Simulation summary

r2SCAN+rVV10 predicts that CdBeS2 [Pna21] has a ρ_calc of 4.08 g/cm3, an E_hull (compound itself excluded from the hull) of 25 meV per atom and a cohesive energy of 3.83 eV/atom.